r2SCAN+rVV10 predicts that a vacant O site near the interface of (001)-oriented monoclinic HfO$_{2}$ on amorphous SiO$_{2}$ (5.9 Å into the monoclinic HfO2 from interface 1, total charge 0, reaction: among the atoms of the O vacancy + H2, a step that breaks Hf-H, Hf-H and Hf-H and forms Hf-H and Hf-H) (remark: one path at one site in one model; a more direct path may be much lower; not checked against measurements) has a TS energy referenced to the separated reactants, neutral site and gas-phase H$_{2}$ of -0.86 eV.
B2GP-PLYP-D3(BJ)//ωB97X-D3(BJ) gives the gas-phase dissociation HfCl3(NEtMe) → HfCl2(NEtMe) + Cl (remark: not checked against measurements) a D_0 of 5.38 eV.
DFT (r2SCAN) gives Rh at the Ga position (Rh$_{\mathrm{Ga}}$) in monoclinic InGaZnO$_{4}$ (P2/m, No. 10) (Ga and Zn ordered in rows, charge +2, atom: Zn with 5 O at 1.95 to 2.27 Å, 3.4 Å from the defect) a Zn Bader charge q (ground state) of 1.35 e and a Zn Bader charge variation ΔQ with respect to the perfect lattice of 0.02 e.
r2SCAN+rVV10 with PBEsol's Born charges and ε∞ predicts that perovskite RbTaO3 (stress-free, space group Amm2, pseudocubic axes a ≤ b ≤ c, single domain at 0 K and fixed strain) (remark: this method missed its lab check; a very soft mode makes the permittivity uncertain along one axis; functionals disagree over twofold along one direction; functionals disagree on whether it's polar; the cell is polar, so this may be a frozen ferroelectric's response; one mode may be slightly unstable; the soft mode is very sensitive to the pseudopotentials) has a static κ along the a axis of 5980, a b-axis static dielectric constant of 88.9 and a zero-frequency relative permittivity for E ∥ c of 66.5.
RPBE gives ruthenium self-diffusion along the symmetric [1$\bar{1}$00] tilt grain boundary on the (11$\bar{2}$1) plane in hcp Ru (remark: the same calculation in r2SCAN missed its lab check) a diffusion barrier of the Ru vacancy along [1$\bar{1}$00] of 1.05 eV, a diffusion barrier of the Ru vacancy along [11$\bar{2}$$\bar{6}$] of 1.15 eV, a migration energy of the Ru self-interstitial atom (SIA) in the [1$\bar{1}$00] direction of 0.40 eV and a migration energy of the Ru self-interstitial atom (SIA) in the [11$\bar{2}$$\bar{6}$] direction of 0.40 eV.
hybrid DFT (HSE06) gives Re on Zr's site in monoclinic ZrO2 (P21/c) (net spin 2 μB at charge -1 and 1 μB at charge -2, in a metastable form at charge -2) (remark: one charge is never the lowest (negative U)) a configuration coordinate displacement ΔQ for the -1/-2 transition of 5.27 amu^½ Å and a largest shift in atomic position between the relaxed -1 and -2 charge states of 0.35 angstrom.
scalar-relativistic PBE0 predicts that an isolated pair of neutral W and Au atoms (lowest electronic state found, relative to the separate atoms) (remark: not checked against measurements; lacks spin-orbit coupling, which matters here) has a pair potential V(r) at r = 1.1 Å of 192.6 eV, a pair potential V(r) at r = 1.2 Å of 120.8 eV, a pair potential V(r) at r = 1.3 Å of 76.45 eV, a pair potential V(r) at r = 1.4 Å of 48.69 eV, a pair potential V(r) at r = 1.5 Å of 30.91 eV and a pair potential V(r) at r = 1.6 Å of 19.24 eV.
CCSD(T)//ωB97X-D3(BJ) predicts that gaseous YCp (name: (cyclopentadienyl)yttrium) (remark: not checked against measurements) has a vertical photodetachment energy of the anion of 0.35 eV.